Calculated properties

According to DFT-r2SCAN, tetragonal BaMgAsF(100) surface (space group P4/nmm, no. 129) (10.9 Å film) has an electron affinity χ of 2.17 eV.

At the HISS level, monoclinic KAuCl2(010) surface (space group C2/m, no. 12) (14.8 Å film) shows an electron affinity χ of 1.81 eV.